DFT results

InAl2As2Sb in P3m1 by PBEsol+D3(BJ) => hole mass (harmonic mean over directions) 0.149 m_e, shear modulus (Hill average) 30.88 GPa, Young's modulus (Hill average) 79.89 GPa, elastic constant C11 112.0 GPa, elastic constant C12 43.39 GPa